First-principles data

| Crystal | Case | Method | Remark | Result |
|---|---|---|---|---|
| hydrogen-terminated AlN(000$\bar{1}$) surface | reaction GaCH3(g) → GaCH3* (adsorption of a growth species), H on three top atoms in four, 1.00 nm² cell | RPBE//r2SCAN+rVV10 | not checked against measurements | E$_{ad}$ (< 0 for a bound adsorbate) -0.42 eV |
| one HCl molecule on free-standing monolayer h-BN with a 13-atom hole (the three rings about one B) whose 9 rim atoms each carry one H | - | RPBE-D3(0) on r2SCAN+rVV10 geometries | r2SCAN+rVV10 missed its lab check on the few such cases measured | E$_{ad}$ at the equilibrium physisorption distance (negative means bound) -0.274 eV |
| atomic Cl on the Ru(10-11) surface | 1.5 Cl atoms/nm², most stable site | BEEF-vdW on rescaled rev-vdW-DF2 geometries | the same calculation in rev-vdW-DF2 missed its lab check on pure metals | E$_{ads}$ (Cl, ref. HCl − ½ H$_{2}$ gas), negative if exothermic -1.61 eV |
| Si/W(100) | 1.2 Si atoms/nm², most stable site | r2SCAN+rVV10 on rescaled rev-vdW-DF2 geometries | the same calculation in rev-vdW-DF2 missed its lab check on pure metals | E$_{ads}$ of Si vs. bulk Si, negative if exothermic -2.34 eV |
| clean GaAs(110) surface | reaction InCH3(g) → InCH3* (adsorption of a growth species), 1.35 nm² cell | rev-vdW-DF2//r2SCAN+rVV10 | not checked against measurements | E$_{ad}$ (< 0 for a bound adsorbate) -1.62 eV |
| atomic O on the Ti(0001) surface | 1.9 O atoms/nm², most stable site | rev-vdW-DF2 | this method missed its lab check on pure metals; magnetic, but relaxed without spin | ΔE_O = E(O*) − E(*) − [E(H$_{2}$O, gas) − E(H$_{2}$, gas)] -3.67 eV |
| Cl_ad on CoSi(100) (mixed Co/Si termination) | 1.3 Cl atoms/nm², most stable site | RPBE on rescaled rev-vdW-DF2 geometries | the same calculation in rev-vdW-DF2 missed its lab check on pure metals; the clean slab may be magnetic | E$_{ads}$ (Cl, ref. HCl − ½ H$_{2}$ gas), negative if exothermic -0.80 eV |
| atomic N on the Si-terminated C49-TiSi2(021) surface | axes a < c < b, 1.2 N atoms/nm², most stable site | BEEF-vdW on rescaled rev-vdW-DF2 geometries | the same calculation in rev-vdW-DF2 missed its lab check on pure metals; the real surface would probably be partly covered by its own adatoms | energy change on dissociating gaseous NH$_{3}$ into one N adatom and 3/2 H$_{2}$(g) (negative if energy is released) -0.31 eV |